reaction SiN(CH3)2* → N(CH3)2* + Si* on Ni/Si-terminated NiSi(010) (axes b < a < c) by rev-vdW-DF2 (remark: not checked against measurements) => reaction energy relative to isolated adsorbed species, without coadsorbate interactions 0.08 eV
vitreous Ga$_{2}$O$_{3}$, reaction Ga-O + HCl → Ga-Cl + H-O of one molecule with one Ga-O bond, mean from a sample of 3 typical bonds by rev-vdW-DF2 on r2SCAN+rVV10 geometries (remark: the same calculation in r2SCAN+rVV10 missed its lab check on reaction energies; a learned potential made the glass; the search is unsure in glasses with a metal; at some sites the attacked bond doesn't fully break; at some sites it includes a lasting rearrangement of the glass) => reaction energy relative to the gas-phase molecule and the pristine glass (negative = exothermic) 0.89 eV
clean α-quartz SiO$_{2}$(0001) terminated with Si–O–Si bridges, reaction AlMe3 → AlMe2* + Me* (dissociative adsorption), cell area 1.44 nm² by rev-vdW-DF2//r2SCAN+rVV10 (remark: not checked against measurements; another bond may react more easily; may be largely strain) => reaction energy ΔE (separated reactants → product) 1.50 eV
Al(CH$_{3}$)$_{3}$* → Al(CH$_{3}$)$_{2}$* + CH$_{3}$* on CH$_{3}$-precovered (6.6 nm⁻²) Al/Co-terminated CoAl(110), supercell area of 0.91 nm² by rev-vdW-DF2 (remark: this method puts whole depositions too far uphill; the layer rearranges into a higher form than its reference, and a lower one may exist; an adsorbed state may be short-lived) => reaction energy relative to isolated adsorbed species, without coadsorbate interactions 0.07 eV
the reaction CHC(CF3)O* → CC(CF3)O* + H* on Rh(100) by r2SCAN+rVV10//rev-vdW-DF2 (remark: not checked against measurements) => reaction energy relative to isolated adsorbed species, without coadsorbate interactions 0.24 eV
diamond(100)-(2×1), with one H on each dimer atom, etch step (*C)2(*CH)CH + F(g) → (*C)2(*CH)C• + HF(g) (F• taking H), 1.01 nm² cell by HSE06-D3(BJ)//r2SCAN+rVV10 (remark: not checked against measurements) => reaction energy from the separated reactants to the separated products -1.30 eV
hydroxylated (001) surface of anatase TiO$_{2}$, bearing 4.7 terminal OH groups per square nanometre, reaction O-H* + Si2Cl6 → O-Si(SiCl3)Cl2* + HCl (first ligand exchange; SiCl3 = trichlorosilyl), 1.28 nm² supercell by r2SCAN+rVV10 (remark: not checked against measurements) => reaction energy for the lowest-energy site found, between separated reactants and separated products -0.65 eV
the reaction N2H4* → NH2NH* + H* on Ru(0001) precovered with 5.9 O per nm², 1.02 nm² cell by RPBE//rev-vdW-DF2 (remark: not checked against measurements) => reaction energy relative to isolated adsorbed species, without coadsorbate interactions -0.06 eV
the reaction Mo(CO)3* → Mo(CO)2* + CO* on Si-terminated Mo5Si3(110) by rev-vdW-DF2 (remark: this method puts whole depositions too far uphill) => reaction energy relative to isolated adsorbed species, without coadsorbate interactions -0.09 eV
Si$_{0.5}$Ge$_{0.5}$(100)-2×1 with one H saturating the dangling bond of each dimer atom, etch step (*Ge)(*GeH)(*Si)SiH → the surface without it + SiH2(g) (SiH2 leaving, with its neighbour's H), at the Si that starts bonded to H at 1.49, Si at 2.36, Ge at 2.40 and Ge at 2.45 Å, whose 2.40 Å bond breaks, whose 2.36 Å bond breaks, whose 2.45 Å bond breaks, 1.22 nm² cell by HSE06-D3(BJ)//r2SCAN+rVV10 (remark: not checked against measurements; one random arrangement of the alloy) => reaction energy (to the separated products, at the best site found) 5.99 eV
vitreous Na$_{2}$Si$_{2}$O$_{5}$, reaction Si-O + HF → Si-F + H-O of one molecule with one Si-O bond, one reaction site chosen for a low transition state: 1.57 Å bond, attacked Si 4-fold coordinated by O, leaving O linked to 1 Si and 3 Na, making angles of 99°, 101° and 116° with the bond by PBE0-D3(BJ) on r2SCAN+rVV10 geometries (remark: the same calculation in r2SCAN+rVV10 missed its lab check on reaction energies; a learned potential made the glass; other bonds change too; the search is unsure in glasses with a metal; the molecule falls apart with no barrier; the attacked bond doesn't fully break) => reaction energy relative to the gas-phase molecule and the pristine glass (negative = exothermic) -0.86 eV
NiCl* + * → Ni* + Cl* on Al-terminated Ni$_{2}$Al$_{3}$(10$\bar{1}$1), with * a surface site by RPBE//rev-vdW-DF2 (remark: this method puts whole depositions too far uphill) => reaction energy relative to isolated adsorbed species, without coadsorbate interactions 0.12 eV